Calculated properties

## 2H graphite (C), substitutional Cl (site 1 of 2), 1 in every 48 substituted
rVV10 results
remark: doubtful: the cell's symmetry or starting geometry may have kept it from a lower structure
substitutional energy: 9.93 eV

## Mg3Cd2Zn3Se8 [Pm], Al substituting for Zn (site 2 of 3), 1 in 6
hybrid DFT (HSE06) results
remark: doubtful: it includes the strain energy of another functional's geometry
substitutional energy: 1.12 eV

## LiCdBO3 [P-6], substitutional In impurity at the Cd site, 1 in every 6 substituted
DFT (PBEsol) results
substitutional energy: 0.62 eV

## L12 CoPt3, substitutional Sn impurity at the Co site, 1 in every 8 substituted
DFT (PBEsol) results
substitutional energy: -0.80 eV

## WFe4Al intermetallic [F-43m], substitutional Ga impurity at the Al site, 1 in every 4 substituted
PET-OMat-S (machine-learned potential) results
substitutional energy: 0.70 eV

## Pt3In2 intermetallic [P6_3/mmc], substitutional Bi impurity at the In site (site 3 of 3), 1 in every 16 substituted
BLYP results
remark: doubtful: it includes the strain energy of another functional's geometry
substitutional energy: 1.33 eV

## AgCu2 intermetallic [Cm], substitutional Zn impurity at the Cu site (site 3 of 6), 1 in every 24 substituted
vdW-DF2 results
remark: doubtful: it includes the strain energy of another functional's geometry
substitutional energy: -0.20 eV

## zinc telluride ZnTe [P6_422], substitutional Pt impurity at the Zn site, 1 in every 12 substituted
mBEEF results
remark: doubtful: it includes the strain energy of another functional's geometry
substitutional energy: 1.00 eV

## BaAu2In intermetallic [R-3m], substitutional Sr impurity at the Ba site, 1 in every 8 substituted
DFT (PBEsol) results
substitutional energy: 0.05 eV

## lutetium silver telluride LuAgTe2 [P-3m1], substitutional As impurity at the Te site, 1 in every 18 substituted
DFT (PBEsol) results
substitutional energy: 0.76 eV

## Rh3Pt intermetallic [Pm-3m], substitutional Fe impurity at the Rh site, 1 in every 24 substituted
DFT (PBEsol) results
substitutional energy: -0.27 eV

## zirconium sulfide ZrS [P4/nmm], substitutional Ti impurity at the Zr site, 1 in every 16 substituted
OFR2 results
remark: doubtful: it includes the strain energy of another functional's geometry
substitutional energy: 0.53 eV

## Pt5Pd2Zn intermetallic [Pbam], substitutional Fe impurity at the Pd site, 1 in every 8 substituted
DFT (r2SCAN) results
substitutional energy: -0.86 eV

## Ca2SnGeSe4 [P2/m], Al substituting for Ge, 1 in 4
SevenNet-0 (machine-learned potential) results
substitutional energy: -0.73 eV

## ZrNbW4 intermetallic [F-43m], substitutional Hf impurity at the Zr site, 1 in every 4 substituted
DFT (r2SCAN) results
substitutional energy: -0.12 eV

## SrCu2O3 [Cmmm], Sc substituting for Cu, 1 in 12
DFT (r2SCAN) results
substitutional energy: -5.73 eV

## zinc molybdenum oxide Zn2Mo3O8 [P6_3mc], substitutional Au impurity at the Mo site, 1 in every 6 substituted
DFT (r2SCAN) results
remark: doubtful: the cells may differ in a second way, such as a distortion that only some of them made, so their differences needn't come from the stated change
substitutional energy: 6.68 eV

## AgSn2Bi intermetallic [P2_1/m], substitutional Sb impurity at the Sn site, 1 in every 12 substituted
PET-OMat-S (machine-learned potential) results
substitutional energy: 0.14 eV

## hafnium titanium nitride Hf2Ti3N4 [P-3m1], substitutional Zr impurity at the Ti site (3-fold site), 1 in every 12 substituted
hybrid DFT (HSE06) results
substitutional energy: 0.27 eV

## molybdenum carbide Mo2C [P-31m], substitutional Ti impurity at the Mo site, 1 in every 18 substituted
DFT (r2SCAN) results
substitutional energy: -1.60 eV

## zinc blende InN, substitutional Re impurity at the In site, 1 in every 16 substituted
DFT (PBEsol) results
substitutional energy: 1.87 eV

## barium hafnium sulfide BaHfS3 [Cmmm], substitutional Se impurity at the S site (6-fold site), 1 in every 18 substituted
DFT (PBEsol) results
substitutional energy: 0.48 eV

## lead oxide Pb3O4 [Pbam], substitutional P impurity at the O site (3-fold site), 1 in every 16 substituted
MS1 results
remark: doubtful: it includes the strain energy of another functional's geometry
substitutional energy: 3.92 eV

## B2 PdAl [Pm-3m], Cd substituting for Pd, 1 in 16
DFT (r2SCAN) results
remark: doubtful
substitutional energy: 2.36 eV